Calculated properties

Q: What does r2SCAN+rVV10 give for amorphous Ge–Te–Se (32 at.% Ge, 29 at.% Te and 39 at.% Se) (remark: a learned potential made the glass; this method failed its lab check; its conductivities tend to be low)?
A: The Allen-Feldman thermal conductivity at 600 K is 0.138 W m⁻¹ K⁻¹.

Task: estimate the r2SCAN+rVV10 result for amorphous TaAlNbOx (Ta:Al:Nb = 80:12:8) (remark: a learned potential made the glass; this method failed its lab check; its conductivities tend to be low).
Answer: Allen-Feldman thermal conductivity at 100 K 0.345 W m⁻¹ K⁻¹, Allen-Feldman thermal conductivity at 150 K 0.465 W m⁻¹ K⁻¹, Allen-Feldman thermal conductivity at 200 K 0.552 W m⁻¹ K⁻¹, Allen-Feldman thermal conductivity at 250 K 0.617 W m⁻¹ K⁻¹, Allen-Feldman thermal conductivity at 400 K 0.731 W m⁻¹ K⁻¹ and Allen-Feldman thermal conductivity at 500 K 0.771 W m⁻¹ K⁻¹